Simulation summary

GGA-PBEsol gives ordered Hf0.5Zr0.5O2 (space group P-4m2) (-1.2% biaxial strain in the (001) plane) an E(ε) − E(0) of 6.291 meV atom⁻¹ and an average in-plane stress (tensile positive) of -7.396 GPa.